orthorhombic Sn<sub>2</sub>MgCaO<sub>6</sub> in Pmn2<sub>1</sub>, lattice fixed to that of CaMgTi<sub>2</sub>O<sub>6</sub> | mBJ (remark: doubtful) | direction-averaged hole mass m<sub>h</sub> (harmonic mean): 2.622 m_0
monoclinic ordered Ge<sub>0.2</sub>Si<sub>0.8</sub>C in Cm | GFN1-xTB (tight binding) | direction-averaged hole mass m<sub>h</sub> (harmonic mean): 0.699 m_0 | Voigt–Reuss–Hill shear modulus: 131.6 GPa | aggregate Young's modulus Y (VRH): 322.8 GPa | Poisson's ratio (Voigt–Reuss–Hill average): 0.226 | estimated Vickers hardness (empirical correlation): 19.87 GPa
rhombohedral AlInSc<sub>3</sub>N<sub>5</sub> in R3m, -0.75% equibiaxial strain in (10-10) | DFT (PBEsol) | direction-averaged hole mass m<sub>h</sub> (harmonic mean): 0.618 m_0 | energy difference ΔE with respect to the unstrained lattice: 1.856 meV per atom | mean in-plane stress (negative in compression): -3.461 GPa
monoclinic C<sub>9</sub>H<sub>9</sub>ClO<sub>3</sub> in P2<sub>1</sub>, under 0.5 GPa | rVV10 | direction-averaged hole mass m<sub>h</sub> (harmonic mean): 2.380 m_0
Cs2BaO2 in P-1 | DFT (r2SCAN) | direction-averaged hole mass m<sub>h</sub> (harmonic mean): 2.951 m_0
CaLa2O4 in Fd-3m | DFT (PBEsol) | direction-averaged hole mass m<sub>h</sub> (harmonic mean): 2.337 m_0 | Voigt–Reuss–Hill shear modulus: 35.90 GPa | aggregate Young's modulus Y (VRH): 95.85 GPa | elastic constant C<sub>11</sub>: 137.4 GPa | elastic constant C<sub>12</sub>: 76.69 GPa
orthorhombic Na<sub>2</sub>SeO<sub>4</sub> in Cmcm, +1.5% [010] uniaxial strain, lateral dimensions fixed | DFT (PBEsol) | direction-averaged hole mass m<sub>h</sub> (harmonic mean): 3.269 m_0 | energy difference ΔE with respect to the unstrained lattice: 0.484 meV per atom | uniaxial stress σ (positive in tension): 1.066 GPa
CaSbAsO6 in P-31m, on the lattice of SrSbAsO6 | AM05 (remark: doubtful) | direction-averaged hole mass m<sub>h</sub> (harmonic mean): 6.663 m_0
rhombohedral ordered In<sub>0.25</sub>Ga<sub>0.75</sub>S in R3m | DFT (r2SCAN) | direction-averaged hole mass m<sub>h</sub> (harmonic mean): 0.537 m_0
trigonal Mg<sub>2</sub>In<sub>2</sub>O<sub>5</sub> in P-3m1 | TM | direction-averaged hole mass m<sub>h</sub> (harmonic mean): 1.045 m_0
AgGaGeSe4 in I-4 | DFT (PBEsol) | direction-averaged hole mass m<sub>h</sub> (harmonic mean): 0.243 m_0 | Voigt–Reuss–Hill shear modulus: 19.88 GPa | aggregate Young's modulus Y (VRH): 50.43 GPa | elastic constant C<sub>11</sub>: 51.23 GPa | elastic constant C<sub>12</sub>: 23.31 GPa
tetragonal ordered AlAs<sub>0.75</sub>Sb<sub>0.25</sub> in P-4m2 | DFT (PBEsol) | direction-averaged hole mass m<sub>h</sub> (harmonic mean): 0.220 m_0 | Voigt–Reuss–Hill shear modulus: 35.97 GPa | aggregate Young's modulus Y (VRH): 91.52 GPa | elastic constant C<sub>11</sub>: 122.4 GPa | elastic constant C<sub>12</sub>: 28.43 GPa
monoclinic SnCdMg<sub>4</sub>S<sub>6</sub> in P2/m, lattice fixed to that of Mg<sub>4</sub>CdZnS<sub>6</sub> | BLYP | direction-averaged hole mass m<sub>h</sub> (harmonic mean): 0.587 m_0
LaYO3 in P-6m2, -0.8% biaxial strain in the (0001) plane | DFT (PBEsol) | direction-averaged hole mass m<sub>h</sub> (harmonic mean): 1.565 m_0 | energy difference ΔE with respect to the unstrained lattice: 1.808 meV per atom | mean in-plane stress (negative in compression): -1.706 GPa
rhombohedral WHgF<sub>6</sub> in R-3m | DFT (PBEsol) | direction-averaged hole mass m<sub>h</sub> (harmonic mean): 2.354 m_0
tetragonal CdAgSbS<sub>4</sub> in I-4 | r²SCAN+D3(BJ) | direction-averaged hole mass m<sub>h</sub> (harmonic mean): 1.016 m_0